DFT results

When 6H-SiC(0001) covered by NbH₂ is calculated with r2SCAN meta-GGA, the specific interfacial energy is 1.34 J/m2.

When NdS(100) (Fm3̄m) on SrZn₂As₂(101̄1) (P3̄m1) is calculated with r2SCAN+rVV10, the shortest interatomic distance across the interface is 2.55 angstrom and the interfacial dipole is -0.61 eV.

When Ag(111) on IrO2(101) (rutile structure) is calculated with r2SCAN+rVV10, the reversible work per unit area to separate the interface into two free surfaces is 1.51 J/m2, the interfacial work of adhesion (bounded above by 2γ of the metal) is 1.51 J/m2, the wetting angle is 77 degrees and the interlayer distance at the interface is 1.85 angstrom.

When the Nb₄O₅(100) (P4₂/nmc)/AlInP₂(100) (P4̄m2) [zincblende (110)] contact is calculated with r2SCAN+rVV10 with HSE06 band edges (remark: this method failed a lab check: a barrier's change between two metals on one substrate), the n-SBH is 1.16 eV and the p-SBH is 1.02 eV.